DFT results

Within optB88-vdW, LaAuCu₂ [No. 63] is found to have a calculated band gap of 0.00 eV.
Within r2SCAN, La2IrO5 [I4/m] (+0.8% biaxial strain in the (100) plane) is found to have a calculated band gap of 0.00 eV.
Within GW (G0W0 from HSE06), MgSn2ZnO4 [Imm2] is found to have a calculated band gap of 3.05 eV.
orthorhombic tritantalum pentanitride (+2.25% shear deformation between [001] and [010]) was studied in r2SCAN, where its calculated band gap equals 1.58 eV.
Within HSE06, AuGa₂PSe₂ [No. 119] is found to have a calculated band gap of 0.62 eV.
Within r²SCAN+D3(BJ)-ATM, TaTiW2Mo2 [I4/mmm] is found to have a calculated band gap of 0.00 eV.
TiReSe₂Te₂ [No. 12] was studied in vdW-DF2, where its calculated band gap equals 0.00 eV.
Within PBEsol, MnSi [P213] (on the lattice of WSi) is found to have a calculated band gap of 0.00 eV.
Within HSE06, PbSrAsSbO₆ [No. 216] (remark: doubtful: two programs disagree under PBEsol) is found to have a calculated band gap of 1.38 eV.
Within HSE12, Cs₂PoI₆ [No. 225] (+1.5% biaxial strain parallel to (110)) is found to have a calculated band gap of 2.57 eV.
Ga4PAsSb2 [Amm2] (at 1 GPa) was studied in sX-LDA, where its calculated band gap equals 0.40 eV.
ordered Cs₀.₇₅Na₀.₂₅Te [No. 71] (uniaxial strain ε = +1.6% along [001]) was studied in LDA, where its calculated band gap equals 0.16 eV.